amorphous InGaZnO_x (In/Ga/Zn molar ratio 2/1/2), O atom (neighbours Zn at 1.92 Å (which has 4 O), Zn at 2.00 Å (4 O), In at 2.05 Å (6 O)), quenched sample no. 7, free of defects, convolved with a 1 eV broadening function, energies calibrated on the observed peak of ZnO by r²SCAN with half a core hole (remark: not checked against measurements; a learned potential made the glass) -> maximum cross-section σ_max of the 1st of 4 O K-edge absorption peaks 0.77 Mb, O K-edge absorption cross section at the 2nd of 4 peaks 0.81 Mb, O K-edge absorption cross section at the 3rd of 4 peaks 0.85 Mb, absolute height of the 4th of 4 oxygen K-edge XAS peaks 0.60 Mb
amorphous InGaZnO_x (In/Ga/Zn molar ratio 2/3/1), O atom (neighbours Ga at 1.81 Å (which has 4 O), In at 2.11 Å (5 O), In at 2.18 Å (5 O)), quenched sample no. 7, free of defects, convolved with a 1 eV broadening function, energies calibrated on the observed peak of ZnO by r²SCAN with half a core hole (remark: not checked against measurements; a learned potential made the glass) -> maximum cross-section σ_max of the 1st of 2 O K-edge absorption peaks 0.99 Mb, O K-edge absorption cross section at the 2nd of 2 peaks 0.99 Mb
amorphous InGaZnO4 (cooled at 270 K/ps), O atom (of a hydroxyl; neighbours In at 2.12 Å (which has 5 O), Zn at 2.17 Å (5 O), In at 2.37 Å (6 O); H at 0.973 Å; 0.97 Å from the defect) at interstitial H (charge +1; as a hydroxyl; nearest metals Ga at 2.6 Å, Zn at 2.7 Å, In at 2.7 Å, In at 3.0 Å and In at 3.0 Å), 1 eV broadening, energy scale calibrated to ZnO's measured peak by r²SCAN with a full core hole (remark: not checked against measurements; a learned potential made the glass; includes a lasting rearrangement of the glass) -> maximum cross-section σ_max of the 1st of 3 O K-edge absorption peaks 1.36 Mb, O K-edge absorption cross section at the 2nd of 3 peaks 0.53 Mb, O K-edge absorption cross section at the 3rd of 3 peaks 0.54 Mb
amorphous In-Ga-Zn oxide (In:Ga:Zn = 2:2:1), O atom (neighbours Ga at 1.82 Å (which has 4 O), Ga at 2.06 Å (5 O), Zn at 2.06 Å (4 O), In at 2.25 Å (6 O)), defect-free, quenched sample 7, 1 eV broadening, energy scale calibrated to ZnO's measured peak by r²SCAN with a full core hole (remark: not checked against measurements; a learned potential made the glass) -> maximum cross-section σ_max of the 1st of 4 O K-edge absorption peaks 1.17 Mb, O K-edge absorption cross section at the 2nd of 4 peaks 0.75 Mb, O K-edge absorption cross section at the 3rd of 4 peaks 0.62 Mb, absolute height of the 4th of 4 oxygen K-edge XAS peaks 0.50 Mb
amorphous In-Zn mixed oxide with a molar In-to-Zn ratio of 5:1, O atom (neighbours In at 2.07 Å (which has 6 O), In at 2.07 Å (6 O), In at 2.15 Å (6 O)), quenched sample no. 2, free of defects, convolved with a 1 eV broadening function, energies calibrated on the observed peak of ZnO by r²SCAN with half a core hole (remark: not checked against measurements; a learned potential made the glass) -> maximum cross-section σ_max of the 1st of 4 O K-edge absorption peaks 1.31 Mb, O K-edge absorption cross section at the 2nd of 4 peaks 0.82 Mb, O K-edge absorption cross section at the 3rd of 4 peaks 0.47 Mb, absolute height of the 4th of 4 oxygen K-edge XAS peaks 0.38 Mb
amorphous InGaZnO_x (In/Ga/Zn molar ratio 2/1/3), O atom (neighbours Zn at 1.89 Å (which has 3 O), Ga at 1.90 Å (5 O), In at 2.12 Å (6 O)), quenched sample no. 7, free of defects, convolved with a 1 eV broadening function, energies calibrated on the observed peak of ZnO by LAK with a full core hole on r²SCAN geometries (remark: not checked against measurements; a learned potential made the glass) -> maximum cross-section σ_max of the 1st of 4 O K-edge absorption peaks 1.10 Mb, O K-edge absorption cross section at the 2nd of 4 peaks 0.63 Mb, O K-edge absorption cross section at the 3rd of 4 peaks 0.78 Mb, absolute height of the 4th of 4 oxygen K-edge XAS peaks 0.37 Mb
amorphous Ga2O3 (a-Ga2O3), O atom (of a hydroxyl; neighbours Ga at 1.91 Å (which has 4 O), Ga at 2.05 Å (6 O), Ga at 2.30 Å (6 O); H at 0.976 Å; 0.98 Å from the defect) at interstitial H (charge +1; as a hydroxyl; nearest metals Ga at 2.3 Å, Ga at 2.4 Å, Ga at 2.7 Å, Ga at 2.7 Å and Ga at 3.0 Å), 1 eV broadening, energies calibrated against the measured ZnO peak by LAK with a full core hole on r²SCAN geometries (remark: not checked against measurements; a learned potential made the glass) -> maximum cross-section σ_max of the 1st of 2 O K-edge absorption peaks 1.71 Mb, O K-edge absorption cross section at the 2nd of 2 peaks 1.14 Mb
amorphous InGaZnO_x (In/Ga/Zn molar ratio 4/1/1), mean spectrum of 8 random O atoms, quenched sample no. 5, free of defects, convolved with a 1 eV broadening function, energies calibrated on the observed peak of ZnO by r²SCAN with half a core hole (remark: not checked against measurements; a learned potential made the glass) -> maximum cross-section σ_max of the 1st of 2 O K-edge absorption peaks 0.98 Mb, O K-edge absorption cross section at the 2nd of 2 peaks 1.00 Mb